Calculated properties

diamond(111), with one H on each top C atom, after replacing 1.1 H per nm² by Cl, reaction H(surface) + HCl(g) → Cl(surface) + H2(g), 0.88 nm² cell
functional: rev-vdW-DF2//r2SCAN+rVV10
remark: r2SCAN+rVV10 missed its lab check on metals
mean reaction energy (from zero up to this coverage): 0.54 eV

amorphous InGaZnO$_4$ with a low mass density of 5.53 g cm⁻³, metal with a share of the trapped electrons at an O vacancy holding one H (charge -1; with two electrons trapped on metals)
functional: LAK ΔSCF on r2SCAN geometries
remark: not checked against measurements; a learned potential made the glass; without the cell's charged background, about 0.2 eV higher per unit of positive charge; some sites may ionize in a larger cell; some sites aren't minima in HSE06; some sites include a lasting rearrangement of the glass; most sites are probably less stable than at charge +1
core-level Zn 2p binding-energy shift (relative to its element's mean in the defect-free film, mean over 12 sites where that is Zn): -0.01 eV
core-level Zn 2p binding-energy shift (relative to its element's mean in the defect-free film, lowest of 12 sites where that is Zn): -0.72 eV
core-level Zn 2p binding-energy shift (relative to its element's mean in the defect-free film, highest of 12 sites where that is Zn): 0.60 eV

theta-aluminum oxide, pair made of a Si-for-Al substitution and a Hf-for-Al substitution, defect charge -1, electron spin 1/2, sites Al (CN 4, ⟨Al–O⟩ = 1.77 Å) and Al (CN 6, ⟨Al–O⟩ = 1.93 Å), point symmetry close to Cs
functional: PBEsol on HSE06 geometries
net spin on all the Al atoms: 0.35 electrons
net spin on all the Hf atoms: 0.29 electrons
net spin on all the O atoms: 0.34 electrons
net spin on all the Si atoms: 0.02 electrons

amorphous SiO2 of low density, reaction Si-O + HCl → Si-Cl + H-O of one molecule with one Si-O bond, at one 1.62 Å bond picked as typical, with the attacked Si bonded to 4 O, and the leaving O to 2 Si at an angle of 129° to the bond, before the molecule comes
functional: r2SCAN+rVV10
remark: the glass is a bond-switching model
Bader charge of the attacked Si: 3.26 e
Bader charge of the leaving O: -1.62 e

CoSi (P213), free-standing 1.77 nm thick (111) film, 28 atomic layers, unlike faces with the top one Co-terminated and cut 0.71 Å above the next Si layer, 300 K, current along [1-21]
functional: PBEsol on rescaled r2SCAN geometries
remark: not checked against measurements; functionals differ widely on its moments
ballistic conductance per width: 4.02 G₀/nm
ballistic conductance per cross-sectional area: 0.176 ×10¹⁵ S/m²
ratio to the bulk's ballistic conductance per area: 2.29
ratio to the bulk's conductivity (at the same constant relaxation time): 1.47
share of the ballistic conductance in the majority spin channel: 37 %

silicon, pair made of N at an interstitial site and S at a substitutional site, charge 0, spin 1/2, about Cs symmetry, nucleus: Si with 1 N at 1.77 Å and 3 Si at 2.24 to 2.34 Å, 4.38 Å from the atom with the most spin
functional: DD-PBE0 on HSE06 geometries
remark: the cell is far too small for this state; the isotropic part lacks core polarization
isotropic ²⁹Si hyperfine coupling a: -45.1 MHz
axial ²⁹Si hyperfine coupling b (A∥ = a + 2b): -1.00 MHz

a regular O atom near the interface of amorphous SiO2 on β-Ga2O3(-201), 0.4 Å into the amorphous SiO2 from interface 1, total charge +1, reaction: O-H → H on another O, sought towards the channel's middle
functional: HISS
remark: one path at one site in one model; not checked against measurements
reverse barrier: 0.54 eV

aqueous cleavage of the Ga-O bond of Ga(OH)2(H2O)-OSn(OH)3 (a cluster model of an oxide of In, Ga, Zn or Sn, such as IGZO or ITO) by oxalic acid, pathway with the entering group first bound to the metal, at 1 M etchant with 3 more explicit waters
functional: ωB97M-V/C-PCM//B3LYP-D4
remark: this method missed its lab check; includes the metal's uptake of water; the metal may hold too few waters; forms with a further bridge, which can be much lower, were left out
Gibbs energy of the reactant complex relative to the separated reactants (25 °C): -79.3 kJ/mol
Gibbs energy of the first transition state relative to the separated reactants (Ga-O forms, 25 °C): -79.9 kJ/mol
Gibbs energy of the first intermediate relative to the separated reactants (with the bond whole and a new group other than water on the metal, 25 °C): -97.0 kJ/mol
Gibbs energy of the third transition state relative to the separated reactants (Ga-O breaks, 25 °C): -82.7 kJ/mol

cubic boron arsenide (F-43m, cubic), pair made of a Si-for-B substitution and a C-for-As substitution, charge 0, C3v symmetry, local vibrational mode: the 6th highest of 9, mostly of atoms other than the defect's C and Si, in a phonon gap
functional: DFT (r2SCAN)
remark: its lab check passed, but had no case like this
harmonic wavenumber: 556 cm-1

non-crystalline WO$_3$, reaction W-O + H2S → W-SH + H-O of one molecule with one W-O bond, at one 1.7 Å bond picked for a low transition state, with the attacked W bonded to 4 O, and the leaving O to 1 W, with the molecule beside it, before it reacts
functional: r2SCAN+rVV10
remark: a learned potential made the glass; other bonds change too; its cells are open ones, with large voids
Bader charge of the attacked W: 2.91 e
Bader charge of the leaving O: -0.83 e
Bader charge of the molecule's S: 0.12 e
Bader charge of the transferred H: 0.02 e

a-InGaO (In:Ga = 2:1), hydroxyl's H at interstitial H (charge -1; with two electrons trapped on metals)
functional: LAK on r2SCAN geometries
remark: such values missed their lab check, which had only other elements; a learned potential made the glass; most sites may ionize in a larger cell; some sites aren't minima in HSE06; some sites include a lasting rearrangement of the glass; most sites are probably less stable than at charge +1
size of the quadrupole coupling C_Q of ²H (mean over 33 sites): 0.240 MHz
size of the quadrupole coupling C_Q of ²H (lowest of 33 sites): 0.151 MHz
size of the quadrupole coupling C_Q of ²H (highest of 33 sites): 0.297 MHz
scatter (1σ) of the size of the quadrupole coupling C_Q of ²H (over 33 sites): 0.042 MHz
size of the quadrupole coupling C_Q of ²H (mean over the 5 sites where its O is bonded to 2 In): 0.271 MHz
size of the quadrupole coupling C_Q of ²H (mean over the 10 sites where its O is bonded to 2 In and 1 Ga): 0.231 MHz

reaction Mo(C6H6)2(g) + 13 NH3(g) → MoN(s) + 12 HCN(g) + 39/2 H2(g)
functional: RPBE//rev-vdW-DF2
remark: this method missed its lab check, putting depositions too far uphill
electronic reaction energy: 22.94 eV
reaction free energy with each gas at 1 bar (200 °C): 7.19 eV
reaction free energy with each gas at 1 bar (300 °C): 4.84 eV
reaction free energy with each gas at 1 bar (400 °C): 2.43 eV

Mo interstitial in a-Zn$_2$SiO$_4$, defect charge +3, ensemble average over cells
functional: DFT (r2SCAN)
remark: not checked against measurements; a learned potential made the glass
barrier to migrate 10 Å from its lowest site: 3.22 eV

zircon-type hafnium orthosilicate, pair made of H at an interstitial site and antisite Si on the Hf sublattice, charge +2, spin 1/2, about C1 symmetry, nucleus: O with 1 Si at 1.64 Å and 2 Hf at 2.16 to 2.23 Å, 2.5 Å from the atom with the most spin
functional: r2SCAN on HSE06 geometries
remark: in a test radical the isotropic part was over 25% off the all-electron value
isotropic ¹⁷O hyperfine coupling a: -25.8 MHz
axial ¹⁷O hyperfine coupling b (A∥ = a + 2b): -23.6 MHz

cubic molybdenum (Im-3m, cubic), pair of substitutional copper (replacing molybdenum) and interstitial carbon atoms, 108-site supercell, pair separation 2.10 Å, 4 common host neighbors, C coordinated by 5 Mo
functional: PBEsol on rescaled r2SCAN geometries
remark: not checked against measurements; the interaction reaches far, so further shells and periodic images may matter
binding energy (positive if they attract): -0.137 eV

VC (Fm-3m), in tension along [100], other stresses relaxed
functional: DFT (r2SCAN)
strain energy (at 1% tensile strain): 1.6 meV/atom
strain energy (at 2.5% tensile strain): 9.6 meV/atom

β-Si$_3$N$_4$(0001) with surface densities of 6.0 nm⁻² for NH$_2$ and 6.0 nm⁻² for NH, band of the free N-H stretch of hydrogen-bonded NH2 bonded to Hf and Si (the higher in wavenumber of 2 such; one mode per cell) at the reacting site after the step N-HfCl(NH2)2* + NH3 → N-Hf(NH2)3* + HCl (earlier: HfCl4 binds at N-H and loses Cl as HCl, then NH3 replaces the grafted group's Cl with NH2, releasing HCl (twice)), computational cell 1.5 nm² in area
functional: rev-vdW-DF2
remark: not checked against measurements; the product may have lower forms
infrared intensity (per cell, field normal to the surface): 2.7 km/mol

monoclinic zirconium dioxide (P2$_1$/c, monoclinic), Y-for-Zr substitution, charge +1, spin 1, about C1 symmetry, nucleus: O with 2 Zr at 2.17 to 2.20 Å and 1 Y at 2.37 Å, with the most spin
functional: hybrid DFT (HSE06)
remark: a lower, rearranged state exists
net p spin on the atom (in its PAW sphere): 0.660 electrons

fluorine incorporated in place of oxygen in the amorphous Ga$_2$O$_3$ network, O site originally coordinated by three Ga atoms at 1.83, 1.93 and 1.95 Å
functional: DFT (r2SCAN)
remark: a learned potential made the glass; not checked against measurements; one site in one model
Fermi level, counted upwards from the conduction band minimum, at which the ion takes two electrons and parts into a neutral O vacancy and a distant ion (charge +1): 0.55 eV

H at an interstitial site in amorphous In-Zn oxide (In:Zn = 1:3 at. ratio), 153-atom supercell, sample 4, E$_F$ at the CBM, referenced to ½H$_2$
functional: DFT (r2SCAN)
remark: a learned potential made the glass; the activation energy is too high, to judge by measurements
lowest formation energy plus long-range migration barrier (charge +1): -0.08 eV

reaction CH$_3$C(CH$_2$)O* + O* → CH$_3$C(CH)O* + OH* on the W(110) surface
functional: rev-vdW-DF2
remark: this method missed its lab check
activation barrier from the separately adsorbed reactants: 1.32 eV

rearrangement of adsorbed Ta(NH)I$_3$ to adsorbed Ta(HI)NI$_2$ on the N-terminated (10-11) surface of ε-TaN
functional: RPBE//rev-vdW-DF2
remark: this method puts whole depositions too far uphill; a pose with a barely broken bond is lower
reaction energy (each species adsorbed separately): 0.70 eV

hcp Ru Σ7 (21-30)[0001] symmetrical tilt grain boundary with As impurity, Ru substitutional site, 1.1 Å off the boundary plane, 1 solute/0.61 nm²
functional: DFT (r2SCAN)
remark: this method missed its lab check
segregation energy from a substitutional site in bulk Ru (negative if bound): -0.99 eV

gas-phase RuHCl(CO)$_3$···BH$_3$ adduct formed prior to ligand exchange to RuH$_2$(CO)$_3$ and BH$_2$Cl, 2S+1 = 1
functional: ωB97M-V//ωB97X-D3(BJ)
remark: not checked against measurements
enthalpy at 298 K relative to the separated reactants: -64.2 kJ/mol

free-standing Hf$_{0.5}$Zr$_{0.5}$O$_2$ slab (parent phase: polar orthorhombic Pca21, orientation: (100), cation layers: 6), P ∥ c, alternating Hf/Zr planes, 1×2 supercell, unpassivated, 1 Ba_Hf + 1 V_O per 51 Å² cell, dopants in the subsurface cation layer of the face with the lower pre-doping vacuum level
functional: r2SCAN+rVV10
remark: this method missed its lab check; includes a lasting rearrangement of the host
segregation energy from the film's middle (negative if favorable): -0.691 eV per Ba

Rh(hfac)(CO)2 adsorbed on Rh(111) precovered with 23.5 B per nm², 1.57 nm² cell, hfac: hexafluoroacetylacetonate
functional: optB88-vdW//rev-vdW-DF2
remark: the same calculation in rev-vdW-DF2 missed its lab check on clean surfaces; the surface itself rearranges; the layer has a lower arrangement that the search missed; the search may have missed a lower arrangement of the layer
adsorption energy (negative if bound): -3.33 eV
change in adsorption energy from the clean surface (positive if weaker): 0.08 eV

As on Si's site near the interface of pseudomorphic Si0.75Ge0.25 on Si(001), 2.1 Å inside the Si$_{0.75}$Ge$_{0.25}$ layer from interface no. 1, 4-fold Si coordination
functional: TASK
remark: one site in one model; shallow levels aren't counted
stable charge across the gap of Si0.75Ge0.25: 1 e

gas-phase dissociative electron attachment e⁻ + AsCl2(OtBu) → AsCl2⁻ + OtBu
functional: CCSD(T)//ωB97X-D3(BJ)
remark: not checked against measurements; a ground state's spin is unsure
thermochemical threshold energy at 0 K: 1.46 eV

amorphous TiSi2O6, one Xe atom, at one cell's lowest site, centred 3.02 Å from the nearest atom of the undisturbed glass, closest contact Xe to O 3.22 Å
functional: PBE0-D3(BJ) on r2SCAN+rVV10 geometries
remark: not checked against measurements; a learned potential made the glass
solution energy (from the free gas, negative if bound): -0.23 eV

gas-phase reaction Mg(OMe)2 + NH3 → Mg(NH2)(OMe) + MeOH
functional: PBE0-D3(BJ)
remark: not checked against measurements
reaction entropy at 298 K and 1 bar: 25 J/(mol K)

non-crystalline AlOF, ligand transfer F* + GaCl3 → Cl* + GaFCl2, which hands Cl to a top Al atom (originally bonded to 4 F and 2 O), periodic surface cell, 1.39 nm² in area
functional: r2SCAN+rVV10
remark: one site of one small amorphous model; the starting site has a lower form
length of the new Cl-Al bond in the product: 2.60 Å

Hf$_{0.5}$Zr$_{0.5}$O$_2$/SiO$_2$ bilayer on (001) silicon, O atom (bonded to 1 Si at 1.61 Å and 1 Zr at 1.98 Å with an angle of 145°; 4.9 Å from the defect's centre; 0.4 Å into the amorphous SiO2 from the SiO2/Hf0.5Zr0.5O2 interface nearest the channel's lower face) at interstitial H (charge -1; 2.2 Å into the amorphous SiO2 from the SiO2/Hf0.5Zr0.5O2 interface nearest the channel's lower face) in a stack
functional: HSE06 ΔSCF
remark: atoms' shifts narrowly missed their lab check; one small model of the interface
core-level O 1s binding-energy shift (relative to the same atom without the defect): -0.19 eV